First-principles data

Crystal	Symmetry	Case	Functional	Remark	Result
Pca2_1 Hf0.5Zr0.5O2:Ge with 6.25% Ge on the cation sublattice and 1.56% uncompensated O vacancies on the O sublattice	-	stress-free, one Hf15Zr15Ge2O63 SQS, homogeneous ferroelectric reversal along the tetragonal-mediated path	LDA	the same calculation in r2SCAN+rVV10 missed its lab check; the tetragonal structure is distorted; real films switch at far lower fields	theoretical intrinsic coercivity from the steepest slope of the polarization-reversal path, forward 11.1 MV/cm; intrinsic coercive field from max. dE/dP along the path, backward switching 8.2 MV/cm
a-In–Ga–Zn–O with cation ratio In:Ga:Zn = 3:1:1	-	In atom (bonded to 6 O at 2.07 to 2.41 Å), sample 3, generated by quenching, no defect introduced	LAK on r2SCAN geometries	such values missed their lab check, which had only other elements; a learned potential made the glass; the sign means little, as η is near 1	C_Q(¹¹⁵In) -198 MHz
F occupying the oxygen site in underdense a-InGaZnO4 (ρ = 5.53 g cm⁻³)	-	O site, original bond lengths Ga–O 1.86 Å, Zn–O 1.94 Å, In–O 2.32 and 2.40 Å, EF at the CBM, referenced to ½F2 and ½O2	HSE06	a learned potential made the glass; not checked against measurements; one site in one model	ΔEf (charge +1) -0.74 eV; ΔEf (charge -1) 0.29 eV
gaseous CHF=CF	-	name: 1,2-difluorovinyl radical	CCSD(T)//ωB97X-D3(BJ)	a ground state's spin is unsure	adiabatic ionisation energy 9.82 eV
CH3C(O)CHCHCHCHCH(a) → CH2C(O)CHCHCHCHCH(a) + H(a) on the Mo(110) facet	-	-	rev-vdW-DF2	not checked against measurements	energy change of the surface reaction, each species adsorbed on its own -0.58 eV
amorphous SrTiO3	-	reaction Sr-O + H2O → Sr-OH + H-O of one molecule with one Sr-O bond, at one 2.65 Å bond picked as typical, with the attacked Sr bonded to 7 O, and the leaving O to 1 Ti and 3 Sr at angles of 101°, 116° and 125° to the bond, at the transition state	r2SCAN+rVV10	a learned potential made the glass; other bonds change too; a higher saddle may lie on the way	net Bader charge of the strontium atom under attack 1.64 e; AIM charge on the departing oxygen atom -1.34 e; Bader charge on the O atom of the molecule -1.36 e; Bader effective charge of the H atom that undergoes transfer 0.62 e
gaseous Hf(vinyl)Cl3⁻	-	doublet, anion of: trichloro(vinyl)hafnium	ωB97X-D3(BJ)	-	energy of zero-point vibrations 1.189 eV
clean IrO2(110) surface with an adsorbed Ir_5 cluster	-	lowest-lying isomer found, unreacted with the support	RPBE	the same calculation in r2SCAN+rVV10 missed its lab check; the thin slab distorts	E_f/atom, referenced to the bulk metal 1.37 eV; cohesive energy per atom of the adsorbed cluster, including its bonding to the surface, vs. free atoms (positive = bound) 5.16 eV; fragmentation energy, N → 3 + 2 atoms, both fragments adsorbed 3.15 eV
V_O + NH complex near the a-HfO2/a-In2O3 interface	-	2.0 Å from interface 1 on the amorphous HfO2 side	HSE06	one site in one model	M_tot (spin) for charge state 0 0.00 μ_B
single Cu atom inserted into an amorphous SiCN:H network with 21 at.% H	-	charge state q = 0, arithmetic mean over cells	HSE06 on r2SCAN geometries	not checked against measurements; the glass is a bond-switching model; charge or spin leaves the guest in some cells; the guest binds to a flaw of the glass in some cells; may be too low, as a lower state was found	migration barrier over 10 Å from the lowest-energy site 1.61 eV
Mo(NH2)Cl* + H* → Mo(NH2)* + HCl* on the Mo/N-terminated β-Mo2N(001) surface	-	-	optB88-vdW//rev-vdW-DF2	this method puts whole depositions too far uphill; the program warned about an electronic state	energy change of the surface reaction, each species adsorbed on its own 2.68 eV
amorphous In-Zn mixed oxide with a molar In-to-Zn ratio of 5:1	-	O atom (bonded to 4 In at 2.12 to 2.35 Å), sample 2, generated by quenching, no defect introduced	r2SCAN with semicore states	such values missed their lab check; a learned potential made the glass	oxygen-17 quadrupolar coupling C_Q 2.53 MHz
zinc-blende InAs	F-43m	H substitutional on As	r2SCAN+rVV10 with HSE06 band edges	a charge may not be stable; a lower state may be missing; a further charge may be stable; this method missed its lab check	highest thermodynamically stable charge state 2 e
slab model of the orthorhombic Pca21 ZrO2 (110) surface (free-standing, 8 cation layers)	-	unpassivated film, in-plane lattice biaxially strained by -1.5%, c is the polar axis	one-shot HSE06 on r2SCAN+rVV10 orbitals and geometries	not checked against measurements; the k-mesh can miss a band edge	average ionization potential of the two surfaces 6.42 eV; electron affinity averaged over both surfaces 1.33 eV; computed band gap (counting any surface states) 5.08 eV
acetic acid adsorbed on 4H-SiC(0001), with one H on each top Si atom	-	coverage 1.02 per nm², intact	RPBE-D3//r2SCAN+rVV10	not checked against measurements	ΔE_ads (negative means binding) -0.23 eV
gas-phase dissociative ionization e⁻ + Ni(CO)2(NCMe) → Ni(CO)2⁺ + MeCN + 2 e⁻	-	NCMe: acetonitrile	r2SCAN-D4//ωB97X-D3(BJ)	not checked against measurements; the double hybrid and the other functionals disagree	thermodynamic threshold energy at 0 K 9.55 eV
hydroxylated α-Al2O3(1-102), with 4.1 terminal OH and 4.1 bridging OH per nm²	-	surface Al atom (bonded to 5 O, and to Cl of the adsorbate; 1.7 Å below the adsorbate-free surface's top heavy atom; one of 2 alike) beside the adsorbed product of the step O-H* + HfCl4 → O-HfCl3* + HCl, coverage 0.82 per nm²	HSE06 ΔSCF on r2SCAN+rVV10 geometries	its lab check passed, but had no case like this; the product may have lower forms	Al 2p3/2 BE shift from the substrate signal 0.18 eV
aqueous conversion of [B(H3SiO4)(OH)3]⁻ (tetrahedral, singlet, ligand bound by 1 O, protonated at O ×3) to [B(H2SiO4)(OH)2]⁻ (trigonal planar, singlet, ligand bound by 1 O, protonated at O ×2)	-	balanced by liquid water; ligand, in any protonation state: silicate	LC-ωPBE-D3(BJ)/SMD//B3LYP-D4 with no outer waters	not checked against measurements	standard Gibbs energy difference (products − reactants) at 25 °C 5.3 kJ mol⁻¹
BH3 adsorbed on hydroxylated α-quartz SiO2(0001) with 9.7 geminal OH groups per nm²	-	adsorbed without dissociation, 0.70/nm²	r2SCAN+rVV10	-	min. d(B–O), adsorbate B to surface O 1.63 Å; largest change in B–H bond distance upon adsorption 0.029 Å
a-HfO2 (6.7 OH/nm²)	-	reaction O-H* + HfCp(NMe2)3 → O-Hf(C5H5)(NMe2)2* + HNMe2 (HfCp(NMe2)3 = (cyclopentadienyl)tris(dimethylamido)hafnium) at a full inhibitor layer of 2,2,6,6-tetramethyl-3,5-heptanedione (enol) (bound by Hthd + OH* → C11H19O2* + H2O; 1.7 per nm²), simulation cell cross-section 1.19 nm²	optB88-vdW//r2SCAN+rVV10	not checked against measurements; from a constrained structure, not a true saddle; one patch of a glass that a learned potential made	ΔETS (vs. separated reactants) 3.47 eV; Ea from the adsorbed state 4.48 eV; ΔETS = ETS(with inhibitor) − ETS(without inhibitor), best site on each surface 5.20 eV
vacant O site near the boundary between a nitrided SiO2 film and the polar faces of the 4H polytype of SiC	-	2.3 Å into the amorphous SiO2 film, measured from interface 2 (C-polar (000-1) surface of 4H-SiC in contact with nitrided SiO2), site with 2-fold coordination to Si	HSE06	one site in one model; a metastable level; not converged with the cell's size; this method missed its lab check	vertical transition level for charge +2 to +1 above the VBM of 4H-SiC 3.05 eV; relaxation energy after the vertical transition from charge +2 to +1 1.58 eV; vertical transition level for charge +1 to +2 above the VBM of 4H-SiC 0.06 eV; relaxation energy after the vertical transition from charge +1 to +2 1.41 eV; 1D configuration coordinate offset ΔQ, charge states +2/+1 2.9 amu^½ Å
rutile SnO2	P42/mnm	Fe on Sn's site, charge 0, spin 2, about D2h symmetry, nucleus: O with 1 Fe at 1.91 Å and 2 Sn at 2.11 to 2.12 Å, 1.91 Å from the atom with the most spin, mean of 4 alike	r2SCAN on HSE06 geometries	-	e²qQ/h for ¹⁷O 6.65 MHz; spin density integrated over the atom's Voronoi cell 0.036 electrons
an O vacancy near the interface of amorphous Al2O3 on amorphous InGaZnO4	-	5.1 Å into the amorphous Al2O3 from interface 1, total charge +1, reaction: H in the O vacancy → the vacancy + H on a nearby anion	r2SCAN + transition-state theory with a kT/h prefactor	one path at one site in one model; not checked against measurements	base-10 logarithm of the zero-point-corrected forward rate in s⁻¹ at 125 °C -16.5; base-10 logarithm of the zero-point-corrected forward rate in s⁻¹ at 400 °C -4.3; log10 of the backward rate constant in s⁻¹, including ZPE correction, at 125 °C 7.2; log10 of the backward rate constant in s⁻¹, including ZPE correction, at 400 °C 9.8
HfZrO4	P21	C in an interstitial position, ordered alloy	G0W0 from r2SCAN + r2SCAN relaxation energies	a lower state may be missing; the host's gap may be too narrow; not converged with the cell's size; not checked against measurements	charge-state transition level (-1/-2) referenced to the VBM 3.94 eV
TiN(111), with a full layer of O in the places of the next N, and H on one O in three	-	C atom (in C8H27MoN4; bonded to 3 H and N; one of 8 alike) of reacted Mo(NMe2)4 (turned into C8H27MoN4 (with H3 from the slab, on O)), coverage 1.08 per nm²	r2SCAN ΔSCF on r2SCAN+rVV10 geometries	not checked against measurements; an idealized termination; other products may be lower	initial-state part of the C 1s shift (relative to C bonded to 3 H and N in gaseous Mo(NMe2)4, after adding the adsorbate-free surface's work function) 0.80 eV
aqueous-phase ligand exchange [Co(H2O)6]²⁺ + C3H3N2⁻ → [Co(C3H4N2)(OH)(H2O)4]⁺ + H2O	-	ligand, in any protonation state: imidazole	r2SCAN-D4/SMD//B3LYP-D4 with 12 explicit outer waters	the same calculation in ωB97M-V/SMD missed its lab check; the method's mean absolute error on like measurements is 1.9 log units	log stability constant (log₁₀ K) at 25 °C 11.2
w-AlN	-	pair made of a Zn substitutional on Al and H in an interstitial position, charge 0, C3v symmetry, local vibrational mode: the only one, mainly a stretch of N-H	r²SCAN	-	deuterium isotopic shift Δν in the harmonic approximation (D substituted for the defect H) -954.8 cm-1; harmonic H/D frequency ratio with the defect's H replaced by D 1.376; harmonic ¹⁴N → ¹⁵N isotope shift for an N atom 1.01 Å from the defect H atom -6.2 cm-1
regular Al–O bond near the interface between amorphous InGa3Zn2O8 and amorphous Al2O3 on top of it	-	0.8 Å into the amorphous Al2O3 from interface 2, total charge 0, reaction: Al-O + H2 → Al-H + H-O	RPBE	one path at one site in one model; not checked against measurements	EIS − E(site⁰) − E(H2, gas) 1.48 eV; TS energy referenced to the separated reactants, neutral site and gas-phase H2 1.73 eV; formation energy of the final state from the neutral site and gas-phase H2 1.67 eV
β-Si3N4 (0001) with surface densities of 6.0 nm⁻² for NH2 and 6.0 nm⁻² for NH	-	surface N atom (bonded to 2 Si, and to Ga of the adsorbate; 1.4 Å below the adsorbate-free surface's top heavy atom) beside the adsorbed product of the step N-GaEt2* + NH3 → N-GaEt(NH2)* + C2H6 (earlier: GaEt3 binds at N-H and loses Et as C2H6), at a coverage of 0.67/nm²	PBEsol ΔSCF on r2SCAN+rVV10 geometries	its lab check passed, but had no case like this; the product may have lower forms	binding energy Eb of the nitrogen 1s level with respect to the vacuum level of the surface without adsorbates (calibrated to one measured line) 400.31 eV; N 1s BE shift from the substrate signal -0.24 eV
an extra Mg atom in porous organosilicate glass (SiCOH) with two methyl groups to three Si	-	charge 0, mean over cells' lowest sites	DD-PBE0 on r2SCAN geometries	not checked against measurements; the glass is a bond-switching model	dissolution energy with respect to a free Mg atom -0.40 eV
gaseous IrO2(OH)2⁺	-	cation of: dihydroxodioxoiridium	ωB97M-V//ωB97X-D3(BJ)	-	spin multiplicity of the ground state 1
gas-phase reaction [InH2I]2 → 2 InH2I	-	-	a collision-limit estimate on CCSD(T)//PBE0-D3(BJ)	not checked against measurements	maximum possible log10 k∞ at 200 °C, k∞ in s⁻¹ 5.8; maximum possible log10 k∞ at 300 °C, k∞ in s⁻¹ 7.9; maximum possible log10 k∞ at 400 °C, k∞ in s⁻¹ 9.4